Calculated properties

PtCuMo6 [Pm-3, no. 200]
functional: GAM
bulk modulus: 239 GPa

1T-NbTe2 [P-3m1, no. 164], Sn on the Te site, x_Sn = 25%
functional: DFT-LDA
density of states within about 0.4 eV of the Fermi level: 0.602 states/eV per atom

Ti2SiMoC4 [P3m1, no. 156], neutral Mo vacancy (site 1 of 2), 48 atoms per supercell
functional: r2SCAN meta-GGA
mean outward shift of the defect site's first shell of neighbours: 0.231 Å
largest shift of a host atom: 0.298 Å

GdBaO2 [R-3m, no. 166], (11-20) face, film 3.5 angstroms in thickness
functional: MS1
computed band gap: 0.00 eV

Nb5Si2P [Fmmm, no. 69], neutral Nb vacancy (4-fold site), 32 atoms per supercell
functional: r2SCAN+D3(BJ)
density of states within about 0.4 eV of the Fermi level: 0.423 states/eV per atom

BiSn2In9 [P4/mmm, no. 123], neutral Sn-on-In antisite defect (site 2 of 4), pure-element reservoirs, 24-atom supercell
functional: DFT-LDA
remark: doubtful: it includes the strain energy of another functional's geometry
formation energy: 0.07 eV

InMnTi2 [P4/mmm, no. 123]
functional: HSE06 hybrid DFT
computed band gap: 0.00 eV

Al4AgNi3 [Im-3m, no. 229]
functional: DFT-LDA
density of states within about 0.4 eV of the Fermi level: 0.357 states/eV per atom
energy of mixing from NiAl and AgAl in the Pm-3m structure: 57.15 meV/atom

Mg3Cd3Se5Te [Cm, no. 8]
functional: HSE06 hybrid DFT
formation energy: -1.02 eV/atom

Pb3Ba, film, in (0001) orientation,, ca. 14 Å thick, outermost lead exchanged for antimony
functional: HSE06 hybrid DFT
computed band gap: 0.00 eV

In3PtIr2Mg3 [P-62m, no. 189]
functional: GGA-PBEsol
volume: 17.4 Å³/atom

SnB2O3F2 [P31m, no. 157], Ge on the Sn site, 1 out of 8
functional: r2SCAN+rVV10
substitution energy: 0.81 eV

D022 Pd3Ta [I4/mmm, no. 139], Au on the Pd site (site 2 of 2), 1 out of 27
functional: r2SCAN+SOC
remark: doubtful: it includes the strain energy of another functional's geometry
substitution energy: 0.44 eV

Fe2PtNi [I4/mmm], neutral Fe vacancy, 32-atom cell
functional: r2SCAN meta-GGA
mean outward shift of the defect site's first shell of neighbours: -0.045 Å
largest shift of a host atom: 0.170 Å

In4Au4Te7Se [Cm, no. 8]
functional: LAK
remark: doubtful: it includes the strain energy of another functional's geometry
energy of mixing from AuInTe2 and AuInSe2 in the I-42m structure: 2.985 meV/atom

RhCoF6 [R-3, no. 148]
functional: HSE06 hybrid DFT
remark: doubtful: it includes the strain energy of another functional's geometry
formation energy: -1.96 eV/atom

PtSn2Hf2Se10 [Cm, no. 8], two-dimensional (2D) nanosheet, 1 monolayer
functional: HSE06 hybrid DFT
electron affinity: 4.68 eV

Sn2Au4SrBa3 [C2, no. 5]
functional: GGA-PBEsol
density of states within about 0.4 eV of the Fermi level: 0.422 states/eV per atom
energy of mixing from Ba2Au2Sn and Sr2Au2Sn in the Immm structure: 5.397 meV/atom

SnGe12Si3 [Pm], neutral Si vacancy (site 1 of 3), 32-atom cell
functional: HSE06 hybrid DFT
computed widest gap near the Fermi level: 0.526 eV
computed gap between filled and empty levels: 0.526 eV

Al3Co2Ti [P4/mmm, no. 123], Zn on the Al site (8-fold site), 1 out of 12
functional: r2SCAN+SOC
density of states within about 0.4 eV of the Fermi level: 0.550 states/eV per atom

MoCoGa [F-43m], W substituting for Mo, 1 in 8
functional: GGA-PBEsol
substitution energy: 0.20 eV

Al4Ga4TeSe7 [P3m1, no. 156], neutral Ga vacancy (site 1 of 4), pure-element reservoirs, 48-atom supercell
functional: r2SCAN+D3(BJ)
formation energy: 1.60 eV

rock-salt ZnO [Fm-3m], (110) surface, 6.0 Å film
functional: r2SCAN meta-GGA
ionization potential: 5.33 eV
experiment: ZnO (P63mc): ionisation energy = 7.82 eV (photothreshold)

rock-salt ScS [Fm-3m, no. 225], Re on the Sc site, 1 out of 16
functional: HSE06 hybrid DFT
remark: doubtful: it includes the strain energy of another functional's geometry
substitution energy: 4.62 eV

Sr2Ca2Bi2S [I4/mmm]
functional: PET-MAD-S 1.6 (machine-learned potential)
elastic constant C44: 21.49 GPa
Poisson's ratio (Hill average): 0.196
longitudinal speed of sound in a polycrystal: 3.804 km/s
transverse speed of sound in a polycrystal: 2.340 km/s
elastic Debye temperature: 236.3 K

Ni5Pt2Fe3 [P4/mmm, no. 123]
functional: HSE06 hybrid DFT
density of states within about 0.2 eV of the Fermi level: 0.392 states/eV per atom
spin polarisation near the Fermi level: -40.07 %
largest spin moment on one atom: 3.383 μB

W4V5Nb [P4/mmm, no. 123], (101) face, film 12.0 angstroms in thickness
functional: r2SCAN+SOC
work function: 3.95 eV

Ag2SiSe3 [P21/c], (010) surface, 6.9 Å film
functional: HSE06 hybrid DFT
surface energy: 0.22 J/m2

HfZrGe2 [Pmc21], Ga substituting for Ge (next to 2 Ge, 4 Hf and 3 Zr), 1 in 16
functional: HSE06 hybrid DFT
density of states within about 0.4 eV of the Fermi level: 0.254 states/eV per atom

Sr2SbBr [I41/amd, no. 141], (101) face, film 11.6 angstroms in thickness
functional: HSE12
electron affinity: 1.46 eV

In4Ir2Y5 [Pbam, no. 55]
functional: r2SCAN+SOC
density of states within about 0.4 eV of the Fermi level: 0.520 states/eV per atom

2H-Ge, Ni on a lattice site, 1 out of 48
functional: PET-OMat-S (machine-learned potential)
substitution energy: 1.21 eV